We ran r²SCAN+rVV10 on Ac2SnTe4Se3 (Cmcm) and found that its density is 7.14 g/cm³, its energy above competing phases is 10 meV/atom, its cohesive energy is 4.19 eV/atom and its states at Fermi level is 0.16 per eV per atom.

When Li5MgAlSi (R3m, no. 160) is calculated with r²SCAN, the density is 1.44 g/cm³, the cohesive energy is 2.40 eV/atom and the states at Fermi level is 0.272 per eV per atom.

We ran HSE06 on Cr2UO6 (P-31m) and found that its theoretical band gap is 2.7 eV.

We ran r²SCAN on H-phase Ti2AlC and found that its theoretical band gap is 0.0 eV. In the lab, it shows a band gap of 0 eV (MAX phase, a metal, no gap).

We ran r²SCAN, for the best-conducting or the mean polarisation on Li2Hg (P6/mmm, no. 191) and found that its energy of the lowest plasmon for the best-conducting or the mean polarisation is 10.03 eV.

When Mg2Ir3Si (P63/mmc) is calculated with a learned potential, quasi-harmonic to first order, on a structure that the potential relaxed and DFT didn't, the mean linear thermal expansion at 300 K by a learned potential is 10.9 10⁻⁶/K, the mean linear thermal expansion from 300 to 1000 K by a learned potential is 11.4 10⁻⁶/K, the mean Grüneisen parameter at 300 K by a learned potential is 2.45, the thermal pressure coefficient at 300 K by a learned potential is 6.16 MPa/K, the thermal expansion along a at 300 K by a learned potential is 13.7 10⁻⁶/K and the thermal expansion along b at 300 K by a learned potential is 13.7 10⁻⁶/K.

We ran r²SCAN on LaNi (Cmcm, no. 63) and found that its resistivity at 300 K is 43 μΩ cm.

We ran r²SCAN on KMgSb (F-43m, no. 216) and found that its formation energy is -0.4 eV per atom.

When La(CN2)F (P63/mmc) is calculated with r²SCAN, the density is 4.24 g/cm³, the energy above competing phases is 81 meV/atom and the cohesive energy is 6.22 eV/atom.

We ran r²SCAN, for the best-conducting or the mean polarisation on SrZnIn (P63/mmc, no. 194) and found that its energy of the lowest plasmon for the best-conducting or the mean polarisation is 10.98 eV.

We ran r²SCAN on Nd4Cu3As8 (P-42m) and found that its formation energy is -1.0 eV per atom.

When Li4CdAs2 (R3m, no. 160) is calculated with r²SCAN+rVV10, the formation energy is -0.7 eV per atom.

When Sr2CaCd3Sb4 (I-42d, no. 122) is calculated with r²SCAN, the formation energy is -0.7 eV per atom.

When Si7PH7 (Pm, no. 6) is calculated with r²SCAN+rVV10, the formation energy is 0.0 eV per atom.

We ran PBEsol, at 300 K with vibrations on SmRhSi3 (I4mm, no. 107) and found that its volume at 300 K with vibrations by PBEsol is 17.10 Å³ per atom.

We ran HSE06 on BaGa3SCl3 (Pm-3m, no. 221) and found that its theoretical band gap is 1.1 eV.